Calculated properties

Within r2SCAN meta-GGA, Sr3SbN (space group P6_3/mmc) is found to have a shear modulus of 15 GPa and a Young's modulus of 39 GPa.